Simulation summary

| crystal | space group | functional | G [GPa] | Young's modulus E [GPa] |
|---|---|---|---|---|
| tetragonal LiTlSe2 | I-42d, tetragonal | r²SCAN | 13 | 34 |
| monoclinic InGa2S3 | C2/c, monoclinic | r²SCAN+rVV10 | 20 | 51 |